crystal & system & method & remark & Ni 2p3/2 core-level shift with respect to the substrate line [eV] \\
\hline
clean NiSi(010) (Pnma setting, b the shortest axis) & surface Ni atom (bonded to 4 Si, and to Zr of the adsorbate; 0.1 Å below the adsorbate-free surface's top heavy atom) beside intact adsorbed Zr(NMe2)4, coverage 0.44 per nm² & PBEsol ΔSCF on r²SCAN+rVV10 geometries & its lab check passed, but had no case like this; the thin slab distorts; the surface is metastable, as it has a lower form; partly dissociated, with a bond stretched by over 18% & -0.60 \\